## the reaction RhF6* → RhF5* + F* on Rh(111) precovered with 9.9 F per nm², 1.01 nm² cell
harmonic transition-state theory on r2SCAN+rVV10//rev-vdW-DF2 results
remark: the same calculation in rev-vdW-DF2 missed its lab check on clean surfaces' barriers; the energy of spin polarization is rev-vdW-DF2's; the slab's lower magnetic state isn't used; may be too fast, as any rise to the separated fragments isn't counted; may be off by tenths of an eV, from the treatment of spin
log10 of the rate constant of the forward reaction in s⁻¹ at 200 °C: 0.8
log10 of the rate constant of the forward reaction in s⁻¹ at 300 °C: 2.9
log10 of the rate constant of the forward reaction in s⁻¹ at 400 °C: 4.4

## H₂ dissociation (H₂* → 2 H*) on Mo(110) with 12.5 preadsorbed NH per nm², slab cell with a surface area of 1.12 nm²
harmonic transition-state theory on r2SCAN+rVV10//rev-vdW-DF2 results
remark: the same calculation in rev-vdW-DF2 missed its lab check on clean surfaces' barriers
log10 of the rate constant of the forward reaction in s⁻¹ at 200 °C: 11.9
log10 of the rate constant of the forward reaction in s⁻¹ at 300 °C: 11.6
log10 of the rate constant of the forward reaction in s⁻¹ at 400 °C: 11.5
log10 of the reverse reaction rate per site in s⁻¹ at unit coverages and 300 °C: 6.5
log10 of the unblocked reaction probability per gas-surface encounter at 300 °C (no blocking by the layer): -0.7

## loss of one I atom from adsorbed CH₃CH₂I to the Ir(111) surface, leaving C₂H₅* and I*, at an iodine precoverage of 4.8 atoms per nm², slab cell with a surface area of 1.03 nm²
harmonic transition-state theory on r2SCAN+rVV10//rev-vdW-DF2 results
remark: the same calculation in rev-vdW-DF2 missed its lab check on clean surfaces' barriers; further bonds break past the saddle
log10 of the rate constant of the forward reaction in s⁻¹ at 200 °C: 10.2
log10 of the rate constant of the forward reaction in s⁻¹ at 300 °C: 10.6
log10 of the rate constant of the forward reaction in s⁻¹ at 400 °C: 10.9
log10 of the reverse reaction rate per site in s⁻¹ at unit coverages and 300 °C: 4.5

## elementary step HCOOH* → HCOO* + H* on CO-covered Ru(101̄5) with 8.9 preadsorbed CO per nm², slab cell with a surface area of 1.35 nm²
harmonic transition-state theory on optB88-vdW//rev-vdW-DF2 results
remark: the same calculation in rev-vdW-DF2 missed its lab check on clean surfaces' barriers; the layer rearranges into a higher form than its reference, and a lower one may exist; the search may have missed a lower arrangement of the layer
log10 of the rate constant of the forward reaction in s⁻¹ at 200 °C: 9.2
log10 of the rate constant of the forward reaction in s⁻¹ at 300 °C: 9.8
log10 of the rate constant of the forward reaction in s⁻¹ at 400 °C: 10.2

## the reaction Co(tmeda)* → Co* + tmeda* on Si-terminated CoSi2(111) precovered with 2.7 Co per nm², 1.12 nm² cell, tmeda: tetramethylethylenediamine
harmonic transition-state theory on r2SCAN+rVV10//rev-vdW-DF2 results
remark: the same calculation in rev-vdW-DF2 missed its lab check on clean surfaces' barriers; may include the slab's own magnetism; the barrier may be far too high, as the path may not begin at the reactant's lowest pose; the barrier may be far too high, as the top wasn't joined to the reactant; no saddle, as the path falls straight to the products
log10 of the rate constant of the forward reaction in s⁻¹ at 200 °C: 2.0
log10 of the rate constant of the forward reaction in s⁻¹ at 300 °C: 4.0
log10 of the rate constant of the forward reaction in s⁻¹ at 400 °C: 5.4
log10 of the reverse reaction rate per site in s⁻¹ at unit coverages and 300 °C: 4.2

## reaction Al(C2H5)(Cp)* → Al(Cp)* + C2H5* on Al-terminated D023-ZrAl3(110)
harmonic transition-state theory on RPBE//rev-vdW-DF2 results
remark: no saddle, as the path falls straight to the products
log10 of the rate constant of the forward reaction in s⁻¹ at 200 °C: 12.9
log10 of the rate constant of the forward reaction in s⁻¹ at 300 °C: 12.8
log10 of the rate constant of the forward reaction in s⁻¹ at 400 °C: 12.8
log10 of the reverse reaction rate per site in s⁻¹ at unit coverages and 300 °C: 8.9

## the reaction Al(C2H5)Cl2* → Al(C2H5)Cl* + Cl* on Al-terminated Ni2Al3(10-11)
harmonic transition-state theory on rev-vdW-DF2 results
remark: this method missed its lab check on barriers
log10 of the rate constant of the forward reaction in s⁻¹ at 200 °C: 9.2
log10 of the rate constant of the forward reaction in s⁻¹ at 300 °C: 9.9
log10 of the rate constant of the forward reaction in s⁻¹ at 400 °C: 10.4
log10 of the reverse reaction rate per site in s⁻¹ at unit coverages and 300 °C: 10.9
log10 of the reactive sticking coefficient at 300 °C: 0.0

## reaction Ni(CH2CHCH2)(Cp)* → Ni(Cp)* + CH2CHCH2* on Al/Ni-terminated NiAl(110) precovered with 22.4 Ni per nm², slab cell with a surface area of 0.94 nm²
harmonic transition-state theory on rev-vdW-DF2 results
remark: this method missed its lab check on clean surfaces' barriers; the surface itself rearranges; the program warned about an electronic state; an adsorbate's ring lies on the surface, and has nearly left its metal; an adsorbed state may be short-lived; the layer rearranges into a higher form than its reference, and a lower one may exist; only an estimate, as no saddle converged; may be too fast, as any rise to the separated fragments isn't counted
log10 of the rate constant of the forward reaction in s⁻¹ at 200 °C: 11.2
log10 of the rate constant of the forward reaction in s⁻¹ at 300 °C: 11.5
log10 of the rate constant of the forward reaction in s⁻¹ at 400 °C: 11.7

## dissociation of adsorbed CH₃NH into adsorbed CH₃N and H on Mo/Si-terminated tetragonal MoSi₂(110)
harmonic transition-state theory on r2SCAN+rVV10//rev-vdW-DF2 results
remark: the same calculation in rev-vdW-DF2 missed its lab check on barriers
log10 of the rate constant of the forward reaction in s⁻¹ at 200 °C: 4.1
log10 of the rate constant of the forward reaction in s⁻¹ at 300 °C: 5.7
log10 of the rate constant of the forward reaction in s⁻¹ at 400 °C: 6.8
log10 of the reverse reaction rate per site in s⁻¹ at unit coverages and 300 °C: -0.8

## the reaction Hf(NH3)F4* → Hf(NH3)F3* + F* on Hf/N-terminated HfN(100)
harmonic transition-state theory on rev-vdW-DF2 results
remark: this method missed its lab check on barriers
log10 of the rate constant of the forward reaction in s⁻¹ at 200 °C: -1.4
log10 of the rate constant of the forward reaction in s⁻¹ at 300 °C: 0.8
log10 of the rate constant of the forward reaction in s⁻¹ at 400 °C: 2.4
log10 of the reverse reaction rate per site in s⁻¹ at unit coverages and 300 °C: 6.4